Mn6 Mo1 Ti5, (001) slab, thickness ≈ 12 Å, indexed as {110} in the underlying cubic cell, Zr substituted for the outermost Ti
functional: DFT-PBEsol
work function: 4.13 eV

Ag1 Lu1 Sn1 (space group P6$_{3}$mc, hexagonal), (11$\bar{2}$0) slab, 9.2 Å thick film
functional: DFT-r2SCAN
work function: 3.96 eV

Cs2TaBr6 (space group Fm-3m), (110) surface, 3.8 Å film
functional: DFT-HSE06
work function: 3.69 eV

Mo3 Ta3 W2 (space group Immm, orthorhombic), (010) slab, 11.2 Å thick film
functional: DFT-HSE06
work function: 4.82 eV

Al1 Fe1 Ru1 Ta1 (space group F$\bar{4}$3m, cubic), (110) slab, 4.2 Å thick film
functional: PBEsol+SOC
remark: doubtful
work function: 4.59 eV

TaNbNi2Al4 (space group Cm), (010) surface, 3.8 Å film
functional: r2SCAN+rVV10
work function: 4.29 eV

Al1 Ru2 Ta3 (space group P4/mmm, tetragonal), (110) slab, 6.3 Å thick film
functional: DFT-PBEsol
work function: 4.57 eV

Cu1 Hf1 Pt2, (100) slab, film thickness ca. 8 Å, Miller indices {110} in the underlying tetragonal lattice, Li substitution at the outermost Cu positions
functional: DFT-PBEsol
work function: 4.27 eV

Mo3 V1, (010) slab, ~9 Å thick ({110} of the parent cubic lattice)
functional: DFT-r2SCAN
work function: 4.66 eV

Ag1 Cu1 Sc4 (space group P4/mmm, tetragonal), (110) slab, 4.6 Å thick film
functional: r2SCAN+D3(BJ)
work function: 3.27 eV

As1 Mn1 S4 (space group C2/m, monoclinic), 2D sheet, N = 2 layers
functional: DFT (LDA)
work function: 5.87 eV

As1 Bi2 S1 (space group R$\bar{3}$m, rhombohedral), (11$\bar{2}$0) slab, 8.0 Å thick film
functional: DFT (LDA)
work function: 4.33 eV

Pt1 Si2 V2 (space group P4/mbm, tetragonal), (100) slab, 12.4 Å thick film
functional: DFT-HSE06
remark: doubtful
work function: 4.08 eV

La2PdCuO6, (11-20) film, about 8 Å thick
functional: DFT-PBEsol
work function: 5.53 eV

Cr1 Rh2 (space group I4$_{1}$/amd, tetragonal), (001) slab, 22.6 Å thick film
functional: vdW-DF
work function: 4.60 eV

HfZr4CN4 (space group Imm2), (010) surface, 6.8 Å film
functional: HSE03
work function: 2.30 eV

Cu2 Hf1 Si2 (space group I4/mmm, tetragonal), (100) slab, 3.7 Å thick film
functional: DFT-HSE06
work function: 4.30 eV

Ag1 Al3 Ni2 (space group P4/mmm, tetragonal), (110) slab, 8.1 Å thick film
functional: DFT (LDA)
work function: 4.65 eV

Cu2 Ge2 Np1 (space group I4/mmm, tetragonal), (100) slab, 4.0 Å thick film
functional: PBEsol+SOC
work function: 4.25 eV

ZrRhZnIn (space group F-43m), (110) surface, 9.1 Å film
functional: r2SCAN+SOC
work function: 4.18 eV

Al1 Ba1 Ga3, (100) slab, roughly 11 Å in thickness, outermost Al sites occupied by Mg
functional: DFT-PBEsol
work function: 3.32 eV

V2W (space group P-3m1), (10-10) surface, 11.0 Å film
functional: DFT (LDA)
work function: 4.15 eV

Bi1 In5 Mg2 (space group Pbam, orthorhombic), (100) slab, 13.6 Å thick film
functional: DFT-PBEsol
remark: doubtful: the cells may differ in a second way, such as a distortion that only some of them made, so their differences needn't come from the stated change
work function: 3.91 eV

As1 Sn1 (space group I4mm, tetragonal), (100) slab, 9.9 Å thick film
functional: DFT-PBEsol
work function: 4.73 eV

Au2 Ba1 Ca2 (space group Cmc2$_{1}$, orthorhombic), (110) slab, 8.3 Å thick film
functional: DFT-r2SCAN
work function: 2.53 eV

Au2 Ba1 Bi1 In1 (space group I$\bar{4}$m2, tetragonal), (100) slab, 7.0 Å thick film
functional: DFT-r2SCAN
work function: 3.68 eV

Nb2WMo2S10, Fe substituting for Mo (site 2 of 2) in a sheet, 1 in 4
functional: DFT-r2SCAN
work function: 5.97 eV

Cu5 Pt2 (space group C2/c, monoclinic), (001) slab, 10.2 Å thick film
functional: DFT-PBEsol
work function: 4.75 eV

Ag1 As2 Sc1 (space group P4/nmm, tetragonal), (101) slab, 10.7 Å thick film
functional: HSEsol
work function: 3.37 eV

In5 P2 Sb3, (010) slab, roughly 9 angstroms thick, using the ordered phase's crystallographic axes, outermost indium atoms replaced by gallium
functional: DFT-PBEsol
work function: 4.61 eV

Hf3 O1 (space group P6$_{3}$22, hexagonal), (11$\bar{2}$0) slab, 13.8 Å thick film
functional: DFT-PBEsol
work function: 3.47 eV

Co2 Y1 Zn1 (space group R3m, rhombohedral), (11$\bar{2}$0) slab, 8.0 Å thick film
functional: DFT-HSE06
remark: doubtful
work function: 3.85 eV